First-principles data

Ag2B [Pnnm] by PET-OMat-S (machine-learned potential) (remark: without LO-TO splitting) -> highest optical phonon frequency at Γ 496 cm-1
BaCu<sub>3</sub>O<sub>4</sub> [Cmmm, no. 65], +1.5% uniaxial strain along [001] by DFT (r2SCAN) (remark: without LO-TO splitting) -> highest optical phonon frequency at Γ 597 cm-1